* Al2NiPd3Zr2 [P3m1], neutral V_Ni, 32 atoms per supercell, pure elements as reference: DFT (PBEsol) ΔE_f 2.1 eV
* BiNb2Pd9 [P4/mmm], neutral V_Pd (site 4 of 4), 24 atoms per supercell, pure elements as reference: DFT (r2SCAN) ΔE_f 1.4 eV
* Pd2NiZn [Fm-3m], neutral Zn vacancy, 32-atom cell, from the pure elements: PET-OMat-S (machine-learned potential) ΔE_f 2.2 eV
* gallium(III) selenide [C2/m], neutral Se_i, 30-atom supercell, Ga-rich conditions: r²SCAN+D3(BJ) ΔE_f 2.0 eV
* Ge3SiSn2 [P1], neutral V_Si (next to 2 Ge and 2 Sn), 24 atoms per supercell, pure elements as reference: DFT (PBEsol) (remark: doubtful) ΔE_f 1.3 eV
* Al3As7Ga4 [P1], neutral As_i, 42 atoms per supercell, pure elements as reference: PET-OMat-S (machine-learned potential) ΔE_f 3.1 eV
* Ba3MgNbO9Ta [P3m1], neutral Ba_i, 30 atoms per supercell, pure elements as reference: r²SCAN+D3(BJ) (remark: doubtful: the cell isn't fully relaxed) ΔE_f 8.4 eV
* Ag2IrZn5 [C2/m], neutral V_Ag, 32 atoms per supercell, pure elements as reference: vdW-DF-cx (remark: doubtful: it includes the strain energy of another functional's geometry) ΔE_f 1.3 eV
* ordered Ga0.8Al0.2Sb [I-4], neutral Al_Sb (next to 4 Ga), 30 atoms per supercell, pure elements as reference: hybrid DFT (HSE06) (remark: doubtful: it includes the strain energy of another functional's geometry) ΔE_f 2.2 eV
* Ca2InNi4Sb3 [P-4m2], neutral V_Ni (site 1 of 3), 30 atoms per supercell, pure elements as reference: r²SCAN+rVV10 ΔE_f 0.3 eV
* CaCoLa2O6 [R-3], neutral F_i, 30 atoms per supercell, pure elements as reference: DFT (PBEsol) ΔE_f -1.0 eV
* InN3Zr4 [P6_3/mmc], neutral V_Zr (3-fold site), 48 atoms per supercell, pure elements as reference: r²SCAN+SOC ΔE_f 3.1 eV
* K4Hf5O12 [P-3m1], neutral K vacancy (site 2 of 2), 42-atom cell, from the pure elements: r²SCAN+D3(BJ) ΔE_f 5.1 eV
* NbMo2Se4Te2, neutral Te-on-Se antisite (next to 2 Mo and 1 Nb) in a sheet, 27-atom cell, from the pure elements: DFT (PBEsol) ΔE_f 0.7 eV
* K2CuP [Cmcm], neutral P-on-Cu antisite, 32-atom cell, from the pure elements: DFT (r2SCAN) ΔE_f 0.5 eV
* CuSiY [P6_3/mmc], neutral Y_i, 24 atoms per supercell, pure elements as reference: DFT-LDA (remark: doubtful: it includes the strain energy of another functional's geometry) ΔE_f 2.1 eV
* InSr4Zn [P4/mmm], neutral V_Sr (4-fold site), 24 atoms per supercell, pure elements as reference: PET-OMAD-S (machine-learned potential) (remark: doubtful: a label or description may not fit the structure that was computed) ΔE_f 1.2 eV
* GaIn2N3 [Cc], neutral Li_i, 36 atoms per supercell, pure elements as reference: MACE-MPA-0 (machine-learned potential) ΔE_f 0.5 eV
* AsBiLa4Se2 [P2/m], neutral V_La (next to 1 As, 2 Bi and 3 Se), 32 atoms per supercell, pure elements as reference: DFT (r2SCAN) (remark: doubtful) ΔE_f 2.9 eV
* GePd9Ti2 [P4/mmm], neutral Ge_Ti, 48 atoms per supercell, pure elements as reference: hybrid DFT (HSE06) (remark: doubtful: it includes the strain energy of another functional's geometry) ΔE_f 0.6 eV
* C2PSbSc4 [P-6m2], neutral Sb_P, 32 atoms per supercell, pure elements as reference: DFT (PBEsol) ΔE_f 1.1 eV
* Cd6HgS3Te4 [R3m], neutral S_Te (site 3 of 4), 42 atoms per supercell, pure elements as reference: DFT (PBEsol) ΔE_f -0.5 eV
* AuCu4Si [C2/m], neutral Si_Au, 24 atoms per supercell, pure elements as reference: r²SCAN+SOC (remark: doubtful: it includes the strain energy of another functional's geometry) ΔE_f 0.2 eV
* BrCo2Na5S4 [I4mm], neutral V_Co, 36 atoms per supercell, pure elements as reference: MACE-MPA-0 (machine-learned potential) ΔE_f 0.6 eV
* Al8CoRu7 [Cmmm], neutral Co_Ru (site 1 of 4), 32 atoms per supercell, pure elements as reference: hybrid DFT (HSE06) (remark: doubtful: it includes the strain energy of another functional's geometry) ΔE_f 0.5 eV
* LaPt3Sn [P4mm], neutral Pt vacancy (10-fold site), 30-atom cell, from the pure elements: DFT (PBEsol) ΔE_f 1.7 eV
* AuCoNSr2 [P4/mmm], neutral V_Co, 30 atoms per supercell, pure elements as reference: PET-OMat-S (machine-learned potential) ΔE_f 1.7 eV
* MoWO6 [P4mm], neutral F interstitial, 32-atom cell, from the pure elements: DFT (PBEsol) ΔE_f 0.7 eV
* C4HfNb5 [P-1], neutral Nb_i, 30 atoms per supercell, pure elements as reference: DFT (PBEsol) (remark: doubtful: it relaxed to a cell whose proportions differ from the given one's by over 8%) ΔE_f 4.9 eV
* CsBiNb2O7 [Pmc21], neutral Cs vacancy, 44-atom cell, from the pure elements: DFT (PBEsol) ΔE_f 4.9 eV
* As3In8PSb4 [Pm], neutral As_In (site 8 of 8), 32 atoms per supercell, pure elements as reference: DFT-LDA (remark: doubtful: it includes the strain energy of another functional's geometry) ΔE_f 1.5 eV
* Mg2Rh3W [P4/mmm], neutral V_Mg, 24 atoms per supercell, pure elements as reference: DFT (r2SCAN) ΔE_f 2.8 eV